Calculated properties

| Compound | Space group | Method | Result | measured |
|---|---|---|---|---|
| K8As2Se | Immm | r²SCAN+rVV10 shifted to the HSE06 gap | refractive index along the a axis at 589 nm 2.54; refractive index along the b axis at 589 nm 2.48; n (E ∥ c, λ = 589 nm) 2.81 | - |
| SnAl2Se4 | #87 | r²SCAN+rVV10 shifted to the HSE06 gap | ordinary refractive index at 589 nm 2.94; n (E ∥ c, λ = 589 nm) 2.90 | - |
| Na2S | P63/mmc | r²SCAN shifted to the HSE06 gap | ordinary refractive index at 589 nm 2.03; n (E ∥ c, λ = 589 nm) 2.04 | - |
| C8H18Si2 | #14 | r²SCAN+rVV10 shifted to the HSE06 gap | refractive index at 589 nm in a direction 35° from the a axis 1.56; refractive index along the b axis at 589 nm 1.60; principal index of refraction at λ = 589 nm with vibration direction 19° from c 1.68 | - |
| Sn2ClF3 | #11 | r²SCAN+rVV10 shifted to the HSE06 gap | refractive index at 589 nm in a direction 40° from the a axis 1.93; refractive index along the b axis at 589 nm 2.05; principal index of refraction at λ = 589 nm with vibration direction 29° from c 2.06 | - |
| Pa2SrCs2O7 | #139 | r²SCAN shifted to the HSE06 gap | ordinary refractive index at 589 nm 1.88; n (E ∥ c, λ = 589 nm) 1.95 | - |
| kesterite SnZnAg2Te4 | - | r²SCAN+rVV10 shifted to the HSE06 gap | ordinary refractive index at 589 nm 3.04; n (E ∥ c, λ = 589 nm) 2.83 | - |
| BaZrWN4 | P21/m | r²SCAN shifted to the HSE06 gap | refractive index along the b axis at 589 nm 2.52; RI at 589 nm (close to the ab-plane normal) 2.53; refractive index at 589 nm in a direction 4° from the a axis 2.71 | - |
| NpMg2K3S6 | #12 | r²SCAN shifted to the HSE06 gap | index of refraction at 589 nm for light polarized perpendicular to the ab-plane 2.27; refractive index at 589 nm in a direction 21° from the a axis 2.46; refractive index for 589 nm light polarised at an angle of 21° to the b-axis 2.58 | - |
| ZrBa2S4 | #11 | r²SCAN+rVV10 shifted to the HSE06 gap | refractive index along the b axis at 589 nm 2.32; principal index of refraction at λ = 589 nm with vibration direction 9° from c 2.33; refractive index at 589 nm nearly parallel to a* 2.36 | - |
| ZrMnO3 | #161 | r²SCAN+U shifted to the HSE06 gap | ordinary refractive index at 589 nm 2.13; n (E ∥ c, λ = 589 nm) 2.08 | - |
| C14H20BClFeOSn | #2 | r²SCAN+rVV10 shifted to the HSE06 gap | principal index of refraction at λ = 589 nm with vibration direction 47° from c 1.72; refractive index for 589 nm light polarised at an angle of 46° to the b-axis 1.74; refractive index at 589 nm in a direction 10° from the a axis 1.82 | - |
| CsBrF2 | #166 | r²SCAN shifted to the HSE06 gap | ordinary refractive index at 589 nm 1.43; n (E ∥ c, λ = 589 nm) 1.72 | - |
| Cs2CuF4 | I4/mmm | r²SCAN shifted to the HSE06 gap | ordinary refractive index at 589 nm 1.44; n (E ∥ c, λ = 589 nm) 1.42 | - |
| Bi2CdCaSr | #36 | r²SCAN+rVV10 shifted to the HSE06 gap | refractive index along the a axis at 589 nm 4.63; refractive index along the b axis at 589 nm 4.65; n (E ∥ c, λ = 589 nm) 4.57 | - |
| MgFr2F4 | #139 | r²SCAN shifted to the HSE06 gap | ordinary refractive index at 589 nm 1.60; n (E ∥ c, λ = 589 nm) 1.59 | - |
| C20H22AuF6N2O6Sb | #2 | r²SCAN+rVV10 shifted to the HSE06 gap | principal index of refraction at λ = 589 nm with vibration direction 48° from c 1.51; refractive index for 589 nm light polarised at an angle of 35° to the b-axis 1.74; refractive index at 589 nm in a direction 34° from the a axis 2.07 | - |
| barium tungsten oxide | #141 | r²SCAN shifted to the HSE06 gap | ordinary refractive index at 589 nm 1.78; n (E ∥ c, λ = 589 nm) 1.87 | BaWO4 (tetragonal, I41/a): refractive index = 1.8426 (single crystal, at 589 nm, in the basal plane, 298 K), refractive index = 1.8405 (single crystal, at 589 nm, along c, 298 K) |
| V2NiF12 | #2 | r²SCAN+U+rVV10 shifted to the HSE06 gap | principal index of refraction at λ = 589 nm with vibration direction 34° from c 1.87; refractive index at 589 nm in a direction 28° from the a axis 1.90; refractive index for 589 nm light polarised at an angle of 34° to the b-axis 1.92 | - |
| Rb3LaCe2Te6 | C2/m | r²SCAN+rVV10 shifted to the HSE06 gap | index of refraction at 589 nm for light polarized perpendicular to the ab-plane 2.24; refractive index along the b axis at 589 nm 2.39; refractive index along the a axis at 589 nm 2.39 | - |
| CsPbH3F6 | #148 | r²SCAN shifted to the HSE06 gap | ordinary refractive index at 589 nm 1.53; n (E ∥ c, λ = 589 nm) 1.52 | - |
| CuYSe2 | #12 | r²SCAN shifted to the HSE06 gap | principal index of refraction at λ = 589 nm with vibration direction 9° from c 3.10; refractive index along the b axis at 589 nm 3.17; refractive index at 589 nm nearly parallel to a* 3.29 | - |
| Fe2OF3 | #8 | r²SCAN+U shifted to the HSE06 gap | refractive index along the b axis at 589 nm 1.74; principal index of refraction at λ = 589 nm with vibration direction 14° from c 1.76; refractive index at 589 nm in a direction 58° from the a axis 2.12 | - |
| Cu3TeO3Cl3 | #2 | r²SCAN shifted to the HSE06 gap | principal index of refraction at λ = 589 nm with vibration direction 24° from c 3.20; refractive index at 589 nm in a direction 29° from the a axis 2.11; refractive index for 589 nm light polarised at an angle of 19° to the b-axis 2.63 | - |